At the r2SCAN level, S substituting for Mo at the coincidence interface of tetragonal MoSi2(110) with N-terminated TiN(111) (one solute atom per 0.71 nm², matched at 4:9 surface cells, rotated by 0.1°, TiN strained by 0.9% and 0.6%) (remark: not checked against measurements; an idealized interface, with no sites tried inside the TiN; the fracture surfaces are metastable; a lower, rearranged form isn't counted) shows a surface segregation energy of a substitutional solute from bulk MoSi2 onto the MoSi2 fracture surface (< 0 when bound) of -8.35 eV.